Computed values

Calculations on nitrogen at an interstitial site (N_{i}) in 4H-silicon carbide (P63mc, hexagonal) (net spin 1 μB at charge 0 and 0 μB at charge -1, in a metastable form at charge -1) with DD-r2SCAN (remark: such values missed their lab check) yield an emission width at 0 K (hole capture at charge -1) of 0.53 eV.